hybrid DFT (HSE06) run on ZrHfSi2Se8 (I-4) finished: ZrSiSe4–HfSiSe4 mixing energy (I41/a endmembers as reference) = 0.193 meV per atom